DFT results

Q: What does r²SCAN+SOC give for Zr3Ti3Sn2P (P-62m)?
A: The mean atomic volume is 19.3 Å3/atom.

Task: estimate the HSEsol result for SnGe5 (Imm2).
Answer: mean atomic volume 24.1 Å3/atom

Q: What does rSCAN give for barium sulfide (R3m) (lattice fixed to that of SrS)?
A: The computed energy gap is 2.36 eV.
Experiment gives unstrained BaS (NaCl structure, Fm-3m) a band gap of 3.81 eV (2 K, indirect, X-Gamma).

Q: What does optB88-vdW give for Hg4Al (Immm)?
A: The D(E) averaged from about 0.2 eV below to about 0.2 eV above EF is 0.300 states/eV per atom.

Q: What does DFT-PBEsol give for RbCo2P2 (I4/mmm) (lattice fixed to that of CsCo2P2)?
A: The D(E) averaged from about 0.2 eV below to about 0.2 eV above EF is 0.480 states/eV per atom.

Q: What does DFT (LDA) give for Al2PNbO8 (Cmmm) (remark: doubtful: it includes the strain energy of another functional's geometry)?
A: The formation energy from the elements is -2.95 eV atom⁻¹.

Task: estimate the DFT-PBEsol result for RbKMgH4 (I4mm) (at 20 GPa) (remark: without LO-TO splitting).
Answer: highest phonon wavenumber at q = 0 (without LO–TO splitting) 1836 cm^-1

Q: What does MACE-MPA-0 (machine-learned potential) give for InAl4SbAs4 (Imm2)?
A: The Debye temperature from elastic wave velocities is 293.5 K.

Q: What does hybrid DFT (HSE06) give for Hf2TiN2 (R-3m)?
A: The formation energy from the elements is -1.47 eV atom⁻¹.

Q: What does rVV10 give for SnGe3S4 (Pm) (remark: without LO-TO splitting)?
A: The highest phonon wavenumber at q = 0 (without LO–TO splitting) is 301 cm^-1.

Q: What does TPSS give for LuVN2 (P63/mmc) (remark: doubtful: it includes the strain energy of another functional's geometry)?
A: The formation energy from the elements is -1.42 eV atom⁻¹.

Task: estimate the PET-OMat-S (machine-learned potential) result for Sc6BiSb3Te2 (C2).
Answer: polycrystalline shear wave velocity 2.319 km/s and Debye temperature from elastic wave velocities 260.0 K

Q: What does DFT (r2SCAN) give for Y2GeO5 (Cmc21) (+2% biaxial strain in the (001) plane, other dimensions held) (remark: without LO-TO splitting)?
A: The highest phonon wavenumber at q = 0 (without LO–TO splitting) is 812 cm^-1.

Q: What does hybrid DFT (HSE06) give for Zr3AgZn2 (P4/mmm) (-0.8% biaxial strain parallel to (001))?
A: The D(E) averaged from about 0.2 eV below to about 0.2 eV above EF is 0.469 states/eV per atom, the strain energy per atom is 0.545 meV atom⁻¹ and the average in-plane stress (tensile positive) is -0.749 GPa.

Q: What does DFT (LDA) give for MnFeIn2 (P4/mmm)?
A: The magnetization M is 1.20 μB per atom.

Q: What does rev-vdW-DF2 give for SnGeSSe3 (Pm)?
A: The formation energy from the elements is -0.24 eV atom⁻¹.